## Ba4BiAsO (I4mm, No. 107)
r2SCAN+rVV10 results
specific isochoric heat capacity cv at T = 298 K: 0.199 J/(g K)

## potassium cerium chloride (K2CeCl6) (C2/m, No. 12)
r2SCAN+rVV10 results
distance to the convex hull: 13 meV per atom
energy of cohesion: 3.89 eV per atom
ρ: 2.69 g/cm^3

## Ba2GeTe4 (Ama2)
r2SCAN+rVV10 and r2SCAN results
vibrational frequency with the highest IR intensity: 128 cm-1
intensity of the strongest IR band: 167 km/mol
sum of infrared (IR) band intensities: 904 km/mol
ωLO,max: 229 cm-1

## Ca3Mo2Si3O12 (Ia-3d, No. 230)
r2SCAN+U results
√⟨u²⟩ per Cartesian component for Ca at 0 K: 0.047 Å
√⟨u²⟩ per Cartesian component for Mo at 0 K: 0.031 Å
√⟨u²⟩ per Cartesian component for Si at 0 K: 0.039 Å
√⟨u²⟩ per Cartesian component for O at 0 K: 0.053 Å